Simulation summary

| Formula | Case | Theory | Remark | Result |
|---|---|---|---|---|
| surface-fluorinated monoclinic ZrO2(-111) (F coverage: 18.0 atoms/nm²) | reaction Zr* + F* + Sn(acac)2(g) → Zr(acac)* + SnF(acac)(g) at a top Zr atom (originally bonded to 6 F; already out on the surface, 6.4 Å from its lattice site), restructured surface, 1.33 nm² supercell | HSE06-D3(BJ)//r²SCAN+rVV10 | not checked against measurements; includes a rearrangement of the surface; the surface has many rebuilt forms, and lower ones may exist; the surface is metastable, as it has a lower form | ΔE_uptake of the ligand -1.25 eV |
| 4H-silicon carbide | V_Si–O_i center, at the h site of Si, total magnetic moment 1 μ_B for q = +1 and 0 μ_B for q = 0 | HISS + one-dimensional multiphonon theory with HSE06 coupling | the same atoms are lower as another defect; the spin is unsure; may be a broken-symmetry spin state; the carrier changes its orbital on the way; from an extrapolated curve; other routes probably dominate; such values missed their lab check badly, and real capture can be far faster | electron capture cross section by direct multiphonon emission at room temperature for the defect in charge state +1 4.2e-17 cm² |
| aqueous cleavage of the Zn-O bond of Zn(OH)(H2O)2-OZn(OH)(H2O)2 (a cluster model of an oxide of In, Ga, Zn or Sn, such as IGZO or ITO) by NH2OH (by its O) | microsolvated by 3 additional H2O, etchant at 1 M, associative route (new group binds the metal first), not the lowest identified | PBE0-D3(BJ)/SMD//B3LYP-D4 | this method missed its lab check; the metal has fewer neighbors than in many solids, so may react far more easily than its film; the metal may hold too few waters; ωB97M-V's barriers on metals are below measured ones; forms with a further bridge, which can be much lower, were left out | overall free-energy barrier ΔG‡ (25 °C, largest climb from the reactants or any earlier minimum) 32.2 kJ mol⁻¹ |
| amorphous In-Ga-Zn-O (In:Ga:Zn = 5:1:6) | O atom (bonded to 1 In and 2 Zn at 1.94 to 2.15 Å), pristine structure from quench run 7 | r²SCAN with semicore states | such values missed their lab check; a learned potential made the glass | nuclear quadrupole coupling constant C_Q of ¹⁷O -3.34 MHz |